DFT results

Formula, Functional, Entropy change at 298 K and 1 bar from the separated reactants to the singlet activated complex of step 2 of 2 [J/(mol K)], Zero-point vibrational energy (ZPVE) of the transition state relative to the separated reactants for singlet step 2 of 2 [kJ/mol]
the gas-phase oxygen transfer Ir(EtCp)(CO) + N2O → IrO(EtCp)(CO) + N2, ωB97X-D3(BJ), -180.1, 1.2
gas-phase ligand exchange between Ni(CH₂CHCH₂)₂ and SiH₃N(CH₃)₂ to give Ni(CH₂CHCH₂)(N(CH₃)₂) and SiH₃CH₂CHCH₂, ωB97X-D3(BJ) (ωB97X-V for some structures), -150.7, -2.3